Within DFT (PBEsol), Mo3Fe2LiN6 [Cmcm] is found to have a ρ of 7.36 g/cm3, a decomposition energy (negative if stable) of 90 meV atom⁻¹ and a DOS at E_F of 0.14 per eV per atom.
Within r2SCAN+rVV10, CuMg3SbF5 [P21] is found to have a ρ of 4.46 g/cm3, a decomposition energy (negative if stable) of 70 meV atom⁻¹, a cohesive energy of 4.56 eV per atom and a DOS at E_F of 0.04 per eV per atom.
CaMg5Bi3 [P63/mmc] was studied in DFT (r2SCAN), where its ρ equals 5.49 g/cm3, its decomposition energy (negative if stable) equals 279 meV atom⁻¹, its cohesive energy equals 2.15 eV per atom and its DOS at E_F equals 0.43 per eV per atom.
Within DFT (r2SCAN), LiReO4 [P63mc] is found to have a ρ of 2.84 g/cm3, a decomposition energy (negative if stable) of 20 meV atom⁻¹ and a cohesive energy of 5.39 eV per atom. In experiments on LiReO4 (P-1), the density is 4.81 g/cm³.
Within DFT (r2SCAN), IrCuO3 [P2/m] is found to have a ρ of 9.32 g/cm3, a decomposition energy (negative if stable) of 43 meV atom⁻¹, a cohesive energy of 4.74 eV per atom and a DOS at E_F of 0.30 per eV per atom.
Fe2CdS4 [P-3m1] was studied in r2SCAN+rVV10, where its ρ equals 4.00 g/cm3, its decomposition energy (negative if stable) equals 116 meV atom⁻¹ and its cohesive energy equals 3.86 eV per atom.
Within DFT (r2SCAN), Mo3InN5 [P31m] is found to have a ρ of 7.83 g/cm3, a decomposition energy (negative if stable) of 82 meV atom⁻¹, a cohesive energy of 5.18 eV per atom and a DOS at E_F of 0.11 per eV per atom.
Within DFT (r2SCAN), Ag2IrWO6 [R-3] is found to have a ρ of 9.95 g/cm3, a decomposition energy (negative if stable) of 131 meV atom⁻¹, a cohesive energy of 4.93 eV per atom and a DOS at E_F of 0.30 per eV per atom.
Within DFT (r2SCAN), Os4Cu3O12 [Im-3] is found to have a ρ of 9.42 g/cm3, a decomposition energy (negative if stable) of 29 meV atom⁻¹, a cohesive energy of 5.09 eV per atom and a DOS at E_F of 0.44 per eV per atom.
Mn4Ca3NaTe8 [R-3m] was studied in DFT (r2SCAN), where its ρ equals 5.08 g/cm3, its decomposition energy (negative if stable) equals 83 meV atom⁻¹, its cohesive energy equals 3.46 eV per atom and its DOS at E_F equals 0.23 per eV per atom.
Within DFT (r2SCAN), inverse spinel TiMg2O4 [Imma] is found to have a ρ of 3.56 g/cm3, a decomposition energy (negative if stable) of 26 meV atom⁻¹ and a cohesive energy of 5.92 eV per atom. Experiment gives TiMg2O4 (Fd-3m) a density of 3.52 g/cm³ (293 K).
Mn2V4C3 [P4/mmm] was studied in DFT (r2SCAN), where its ρ equals 6.16 g/cm3, its cohesive energy equals 5.76 eV per atom and its DOS at E_F equals 0.596 per eV per atom.
Within r2SCAN+rVV10, Cu2Mo2Te5 [P1] is found to have a ρ of 7.39 g/cm3, a decomposition energy (negative if stable) of 18 meV atom⁻¹, a cohesive energy of 3.85 eV per atom and a DOS at E_F of 0.09 per eV per atom.
Within DFT (r2SCAN), AlMgGeN3 [P61] is found to have a ρ of 4.09 g/cm3 and a cohesive energy of 4.93 eV per atom.
AgFe5Se2 [Amm2] was studied in r2SCAN+rVV10, where its ρ equals 6.71 g/cm3, its decomposition energy (negative if stable) equals 188 meV atom⁻¹, its cohesive energy equals 4.15 eV per atom and its DOS at E_F equals 0.51 per eV per atom.
Within DFT (r2SCAN), GaBaSe2 [C2/m] is found to have a ρ of 4.24 g/cm3 and a cohesive energy of 4.01 eV per atom.
Within DFT (r2SCAN), Cu5MoO4 [C2/c] is found to have a ρ of 5.06 g/cm3, a decomposition energy (negative if stable) of 183 meV atom⁻¹, a cohesive energy of 4.45 eV per atom and a DOS at E_F of 0.28 per eV per atom.
Within DFT (r2SCAN), ZrNbO4 [P-421m] is found to have a ρ of 5.58 g/cm3, a decomposition energy (negative if stable) of 48 meV atom⁻¹ and a cohesive energy of 7.13 eV per atom.
Bi2VLu [P3m1] was studied in r2SCAN+rVV10, where its ρ equals 9.96 g/cm3, its decomposition energy (negative if stable) equals 38 meV atom⁻¹, its cohesive energy equals 4.10 eV per atom and its DOS at E_F equals 0.36 per eV per atom.
TlCuF6 [Fm-3m] was studied in DFT (r2SCAN), where its ρ equals 4.88 g/cm3, its decomposition energy (negative if stable) equals 74 meV atom⁻¹ and its cohesive energy equals 3.17 eV per atom.
AlAgSr [P-6m2] was studied in DFT (r2SCAN), where its ρ equals 4.60 g/cm3, its decomposition energy (negative if stable) equals 53 meV atom⁻¹, its cohesive energy equals 3.00 eV per atom and its DOS at E_F equals 0.60 per eV per atom.
Pt4Fe3 [R3] was studied in DFT (r2SCAN), where its ρ equals 15.81 g/cm3, its decomposition energy (negative if stable) equals 79 meV atom⁻¹, its cohesive energy equals 5.49 eV per atom and its DOS at E_F equals 0.69 per eV per atom.
Within DFT (r2SCAN), Sc2Si [I4/mmm] is found to have a ρ of 3.21 g/cm3, a decomposition energy (negative if stable) of 70 meV atom⁻¹, a cohesive energy of 4.89 eV per atom and a DOS at E_F of 0.73 per eV per atom.
AlPO4 [Pnma] was studied in DFT (r2SCAN), where its ρ equals 3.41 g/cm3, its decomposition energy (negative if stable) equals 61 meV atom⁻¹ and its cohesive energy equals 5.86 eV per atom. In the lab, AlPO4 (berlinite, P3121) shows a density of 2.62 g/cm³ (298 K).
Y2Mg3P4 [P3m1] was studied in r2SCAN+rVV10, where its ρ equals 3.32 g/cm3, its decomposition energy (negative if stable) equals 33 meV atom⁻¹, its cohesive energy equals 4.40 eV per atom and its DOS at E_F equals 0.06 per eV per atom.
Within DFT (r2SCAN), GaLaO2 [P21] is found to have a ρ of 5.88 g/cm3, a decomposition energy (negative if stable) of 67 meV atom⁻¹, a cohesive energy of 5.83 eV per atom and a DOS at E_F of 0.06 per eV per atom.
RuTi2Si [F-43m] was studied in DFT (r2SCAN), where its ρ equals 6.55 g/cm3, its decomposition energy (negative if stable) equals 209 meV atom⁻¹, its cohesive energy equals 5.73 eV per atom and its DOS at E_F equals 0.50 per eV per atom.
PtSiS3 [Pmma] was studied in r2SCAN+rVV10, where its ρ equals 5.15 g/cm3 and its cohesive energy equals 4.65 eV per atom.
Within DFT (r2SCAN), Be4CaCN2 [P4/mmm] is found to have a ρ of 2.98 g/cm3, a decomposition energy (negative if stable) of 27 meV atom⁻¹ and a cohesive energy of 5.19 eV per atom.
Within DFT (r2SCAN), Co4Mn2Si [R-3m] is found to have a ρ of 7.71 g/cm3, a decomposition energy (negative if stable) of 243 meV atom⁻¹, a cohesive energy of 4.39 eV per atom and a DOS at E_F of 0.85 per eV per atom.
Within r2SCAN+U, Ni3GeO5 [P21/c] is found to have a ρ of 6.17 g/cm3 and a decomposition energy (negative if stable) of 39 meV atom⁻¹.
Within DFT (r2SCAN), Fe2YLaSi4 [Amm2] is found to have a ρ of 5.32 g/cm3, a cohesive energy of 5.09 eV per atom and a DOS at E_F of 0.37 per eV per atom.